Computed values

When the (301) twinning boundary in the MnP-type phase of NiSi is calculated with r2SCAN + Landauer transport (remark: this method missed its lab check on pure metals' clean boundaries; may not be converged), the specific resistance is 1.21 fΩ m², the mean electron reflection probability is 44.1 % and the Landauer conductance per area is 0.3636 ×10¹⁵ S/m².

We ran r2SCAN meta-GGA on an O atom (bonded to 2 Ga and 1 Zn; 2.60 Å from the defect) at an O vacancy holding one H (charge -1; as H on metal; the missing O was bonded to 3 Ga; nearest metals Ga at 1.5 Å, Ga at 1.7 Å, Ga at 2.1 Å, Ga at 3.2 Å and Ga at 3.4 Å) in amorphous Ga-Zn-O with Ga:Zn = 5:1 (remark: not checked against measurements; a learned potential made the glass; metals trap two of the electrons, and in HSE06 such forms are almost never as stable as charge +1; without the cell's charged background, about 0.2 eV higher per unit of positive charge; with the core hole its sign may differ) and found that its initial-state O 1s binding-energy shift (relative to its element's mean in the defect-free film) is -0.55 eV and its initial-state O 1s binding-energy shift (relative to the same atom without the defect) is -0.38 eV.

When the band of the skeletal bend at Hf bonded to five F and O (mixed with the skeletal bend at Hf bonded to two F and four O; 2 modes per cell) on F-covered amorphous HfO<sub>2</sub> (6.7 F nm⁻²) (cell area 1.2 nm²) is calculated with r2SCAN+rVV10 (remark: one small patch, and a learned potential made the glass; less sure, as it couples to atoms that were held), the share of the named motion in the band is 42 %.

When one Na atom on free-standing monolayer 1H-MoSe2 with O in place of one Se of the upper face is calculated with rev-vdW-DF2 on r2SCAN+rVV10 geometries (remark: the same calculation in r2SCAN+rVV10 missed its lab check), the binding energy (at its deepest site, against the free atom, positive if bound) is 1.37 eV, the energy relative to the free atom (at the transition state for passing through) is 3.99 eV, the energy relative to an adatom on the pristine sheet (at its deepest site) is -0.51 eV and the energy relative to an adatom on the pristine sheet (at the transition state for passing through) is 4.86 eV.

We ran ωB97X-D3(BJ) on gaseous Zn(OiPr)2⁻ (doublet, anion of: diisopropoxozinc) and found that its Hirshfeld charge on the Zn atom is 0.12 e, its least positive Hirshfeld charge on one isopropoxo ligand is -0.58 e, its most positive Hirshfeld charge on one isopropoxo ligand is -0.54 e, its Hirshfeld spin population on the Zn atom is 0.80, its lowest Hirshfeld spin population on one isopropoxo ligand is 0.07 and its highest Hirshfeld spin population on one isopropoxo ligand is 0.13.

When the reaction H* + H* → H2(g) (recombinative desorption; both atoms leave one Si atom) with both atoms from the first of two neighbouring top atoms that aren't dimerised (SiH-H and SiH-H) on Si(001)-2x1:H (2.36 nm² surface cell) is calculated with r2SCAN+rVV10, the zero-point correction to the activation barrier is -0.11 eV and the zero-point correction to the reaction energy (to the separated products) is -0.16 eV.

We ran DFT (PBEsol) on Cu_3 cluster on the clean RuAl(110) surface (lowest in energy among the heaped or upright isomers) and found that its shortest Cu-Cu distance within the cluster is 2.31 Å, its shortest distance to a surface Ru atom is 2.41 Å, its net Bader charge on the cluster is -0.16 e, its net Hirshfeld spin moment on the cluster is 0.0 μB and its adhesion energy against the free cluster frozen in this shape (positive if bound) is 5.73 eV.

When the reaction Si-CH3 + HF → Si-F + CH4 of one molecule with one Si-CH3 bond in methyl-terminated OSG (SiCOH) with Me/Si = 1.0 (Si<sub>22</sub>C<sub>22</sub>O<sub>33</sub>H<sub>66</sub> cell) (1.86 Å bond selected for a low-energy activated complex, first shell of 2 O and 2 C for the attacked Si, 3 H and 1 Si for the leaving C, Si–C–neighbor angles 110°, 111°, 112°) is calculated with r2SCAN+rVV10 (remark: not checked against measurements; the glass is a bond-switching model), the energy of the molecule beside the bond before it reacts (relative to the free gas and the empty glass) is -0.53 eV.

We ran PBEsol ΔSCF on r2SCAN+rVV10 geometries on a Br atom (bonded to Al) of intact adsorbed AlBr3 on silanol-terminated SiO<sub>2</sub> (α-cristobalite, (101) face) with 4.9 single ≡Si–OH sites per nm² (adsorbed at a surface density of 0.61 × 10¹⁴ per cm²) (remark: its lab check passed, but had no case like this) and found that its core-level Br 3d5/2 binding energy (from the vacuum level of the adsorbate-free surface, calibrated to one measured line) is 74.91 eV.

We ran optB88-vdW//rev-vdW-DF2 on the Mo(111) slab with adsorbed Al(acac)(CH<sub>3</sub>)<sub>2</sub> (acac: acetylacetonate) (remark: the same calculation in rev-vdW-DF2 missed its lab check on binding energies) and found that its harmonic free energy of adsorption at 10 Pa (200 °C) is -1.43 eV, its harmonic free energy of adsorption at 10 Pa (300 °C) is -1.10 eV and its harmonic free energy of adsorption at 10 Pa (400 °C) is -0.78 eV.

We ran optB88-vdW//rev-vdW-DF2 on the reaction Al(CH3CH(CH2)CH3)3* + ScCp2Cl* → Al(CH3CH(CH2)CH3)3Cl* + ScCp2* on Al/Sc-terminated Al3Sc(111) (remark: the same calculation in rev-vdW-DF2 missed its lab check; the path may rise further; only an estimate, as no saddle converged) and found that its activation barrier from the separately adsorbed reactants is 0.52 eV.

When an O atom (bonded to 3 Al at 1.79 to 1.90 Å; 3.4 Å from the defect's centre; 3.8 Å into the amorphous Al2O3 from the interface) at an O vacancy (charge +2; 4.4 Å into the amorphous Al2O3 from the interface) in a stack of a-Al<sub>2</sub>O<sub>3</sub>-coated a-SiO<sub>2</sub> is calculated with r2SCAN ΔSCF on HSE06 geometries (remark: atoms' shifts narrowly missed their lab check; one small model of the interface; includes a wider rearrangement of the stack), the core-level O 1s binding-energy shift (relative to the mean line inside the amorphous Al2O3 without the defect) is 1.18 eV.

We ran ωB97M-V/SMD//B3LYP-D4 with no outer waters on aqueous [Bi(C3H4N2)(H2O)7]³⁺ (dodecahedral, singlet, ligand bound by 1 ring N, protonated at ring N; ligand, in any protonation state: pyrazole) and found that its Wiberg bond order from Bi to the ligand's ring N is 0.39, its lowest Wiberg bond order from Bi to water is 0.17 and its highest Wiberg bond order from Bi to water is 0.26.

We ran B2GP-PLYP-D3(BJ)//ωB97X-D3(BJ) on gas-phase dissociative attachment (e + Co(SiCl<sub>3</sub>) → SiCl<sub>3</sub> + Co⁻) (remark: not checked against measurements) and found that its thermochemical threshold energy at 0 K is 1.83 eV.

When an O atom (bonded to 3 Ga; 2.72 Å from the defect) at an O vacancy holding one H (charge -1; as H on metal; the missing O was bonded to 3 Ga; nearest metals Ga at 1.1 Å, Ga at 1.6 Å, Ga at 2.5 Å, Ga at 3.1 Å and Ga at 3.4 Å) in amorphous Ga2O3 is calculated with r2SCAN meta-GGA (remark: not checked against measurements; a learned potential made the glass; metals trap two of the electrons, and in HSE06 such forms are almost never as stable as charge +1; without the cell's charged background, about 0.2 eV higher per unit of positive charge; with the core hole its sign may differ), the initial-state O 1s binding-energy shift (relative to its element's mean in the defect-free film) is 0.45 eV and the initial-state O 1s binding-energy shift (relative to the same atom without the defect) is 0.25 eV.

When wz-AlN with a cation-site In concentration of 33.3% ((0001) film with ε<sub>xx</sub> = ε<sub>yy</sub> = 0% in the film plane, one Al<sub>32</sub>In<sub>16</sub>N<sub>48</sub> SQS supercell, all dipoles reversed together via the layered hexagonal structure) is calculated with HSE06 on r2SCAN+rVV10 geometries, the calculated band gap (at the transition state) is 3.01 eV.

When gaseous Se(vinyl) (name: vinylselenium) is calculated with ωB97M-V//ωB97X-D3(BJ) (remark: not checked against measurements; a ground state's spin is unsure), the adiabatic ionization energy (the cation is rearranged) is 8.55 eV.

We ran ωB97M-V//PBE0-D3(BJ) on the gas-phase reaction In(CH2Ph)Cl2 → InCl2 + CH2Ph (remark: not checked against measurements) and found that its bond dissociation enthalpy at 298 K is 209.8 kJ/mol, its Gibbs energy of reaction at 298 K and 1 bar is 159 kJ/mol, its Gibbs energy of reaction at 500 K and 1 bar is 120 kJ/mol and its Gibbs energy of reaction at 700 K and 1 bar is 82 kJ/mol.

We ran transition-state theory on optB88-vdW//r2SCAN+rVV10 on the reaction MoCl5 → MoCl4* + Cl* at a full inhibitor layer of aniline (bound by aniline → C6H6N* + ½ H2; 3.4 per nm²), less one molecule per cell, on bare WC(0001), ending in W (A = 0.88 nm², P = 10 Pa) (remark: not checked against measurements; from a constrained structure, not a true saddle; the product can fall back, so it assumes a further step that takes 1 s; the true top may be higher; with estimated vibrations) and found that its log10 of the net rate per site in s⁻¹, ignoring competing reactions (250 °C) is -2.6, its log10 of the net rate per site in s⁻¹, ignoring competing reactions (400 °C) is -2.0 and its log10 of the net rate per site in s⁻¹, ignoring competing reactions (550 °C) is -1.6.

We ran r2SCAN + Landauer transport on the Σ9 (110) twist grain boundary in fcc Ir (remark: this method missed its lab check; may not be converged) and found that its specific resistance is 0.548 fΩ m², its mean electron reflection probability is 52.4 % and its Landauer conductance per area is 0.9563 ×10¹⁵ S/m².

We ran ωB97X-D3(BJ) on the gas-phase insertion Ta(CH3)3Cl2 + SiH2 → Ta(SiH2CH3)(CH3)2Cl2 and found that its reaction entropy at 298 K and 1 bar is -148.6 J/(mol K) and its zero-point contribution to the reaction enthalpy is 17.9 kJ/mol.

We ran DFT (PBEsol) on B on Si sites at the (211) twin boundary in C11b WSi<sub>2</sub> (area per solute atom of 0.85 nm²) (remark: not checked against measurements) and found that its Rice-Wang change in the work of separation per solute atom (negative if embrittling) (solute at its most stable site on either fracture surface) is 0.93 eV.

When an O atom (bonded to 1 In, 1 Ga and 2 Zn; 2.79 Å from the defect) at an O vacancy holding two H (charge 0; as two H on metals; the missing O was bonded to 3 In; nearest metals In at 2.0 Å, In at 2.4 Å, In at 2.5 Å, In at 2.6 Å and In at 3.1 Å) in amorphous phase of In-Ga-Zn-O with 5:1:6 cation stoichiometry is calculated with HSE06 on r2SCAN geometries (remark: such values missed their lab check; a learned potential made the glass; includes a lasting rearrangement of the glass), the quadrupole coupling C_Q of ¹⁷O is -3.03 MHz.

When a germanium-for-gallium substitution in zinc blende GaAs [F-43m, cubic] is calculated with r2SCAN with HSE06 band edges + a hydrogenic model with r2SCAN's band mass (remark: spin-orbit coupling matters here, and is left out; this method missed its lab check), the transition level above valence band (+1/0) is 1.35 eV and the transition level below conduction band (+1/0) is 0.01 eV. Experimentally, GaAs (F-43m) has a defect level below the conduction band of 0.006 eV (for Ge, shallow donor) and a defect level below the conduction band of 0.006 eV (for Ge, simple donor).

When the gas-phase dissociative ionization e⁻ + SeBr(NH2) → Se(NH2)⁺ + Br + 2 e⁻ is calculated with B2GP-PLYP-D3(BJ)//ωB97X-D3(BJ) (remark: not checked against measurements), the thermochemical threshold energy at 0 K is 10.60 eV.

We ran PBEsol on rescaled r2SCAN geometries on decohesion between adjacent (100) planes in cubic Nb [Im-3m, cubic] (interlayer spacing 1.65 Å at the cleavage plane) (remark: not checked against measurements) and found that its relaxed work of separation (both faces together, in the 1×1 cell) is 5.24 J/m², its rigid work of separation (both faces together, unrelaxed) is 5.66 J/m² and its peak traction (in rigid separation, estimated at r2SCAN's peak opening) is 30.3 GPa.

We ran ωB97M-V//ωB97X-D3(BJ) on gaseous MoCl4(OiPr) (name: tetrachloro(isopropoxo)molybdenum) (remark: not checked against measurements; far from the other functionals; the ion is at best metastable) and found that its adiabatic ionization energy is 8.72 eV.

When a Ga atom (bonded to 4 O; to 5 O without the defect; 2.30 Å from the defect) at an O vacancy (charge 0; the missing O was bonded to 2 Ga and 1 Zn; nearest metals Ga at 2.3 Å, Zn at 2.7 Å, Ga at 3.1 Å, Ga at 3.2 Å and Zn at 3.5 Å) in amorphous InGaZnO4 is calculated with r2SCAN meta-GGA (remark: not checked against measurements; a learned potential made the glass; includes a lasting rearrangement of the glass; with the core hole its sign may differ), the initial-state Ga 1s binding-energy shift (relative to its element's mean in the defect-free film) is 1.05 eV and the initial-state Ga 1s binding-energy shift (relative to the same atom without the defect) is 1.09 eV.

We ran ωB97X-D3(BJ) on gaseous BCl3(NH3)⁺ (doublet, cation of: amminetrichloroboron) and found that its Hirshfeld charge on the B atom is 0.14 e, its least positive Hirshfeld charge on one Cl atom is -0.02 e, its most positive Hirshfeld charge on one Cl atom is 0.17 e, its Hirshfeld charge on the ammine ligand is 0.55 e, its Hirshfeld spin population on the B atom is 0.02 and its lowest Hirshfeld spin population on one Cl atom is 0.00.

When the Σ27 (115)[1-10] symmetric tilt grain boundary in rock-salt MgO is calculated with r2SCAN meta-GGA (remark: not checked against measurements), the work of separation to the crystal's plain, relaxed faces is 2.89 J/m² and the work of cleaving the perfect crystal on the boundary's planes is 5.14 J/m².

We ran HSE06 on r2SCAN+rVV10 geometries on polar orthorhombic (Pca21) ZrO<sub>2</sub> with Lu on 6.25% of the cation sites and compensating vacancies on 1.56% of the O sites (zero stress, single Zr<sub>30</sub>Lu<sub>2</sub>O<sub>63</sub> SQS, homogeneous polarization switching via Pbcm, O ions crossing the cation planes) (remark: not checked against measurements) and found that its switching barrier is 168.3 meV per formula unit.

When gaseous SiF2(OH) (name: difluoro(hydroxo)silicon) is calculated with B2GP-PLYP-D3(BJ)//ωB97X-D3(BJ) (remark: not checked against measurements), the vertical ionization energy is 9.75 eV, the adiabatic ionization energy is 8.21 eV, the vertical electron affinity is 1.17 eV, the adiabatic electron affinity is 1.94 eV and the anion vertical detachment energy is 2.87 eV.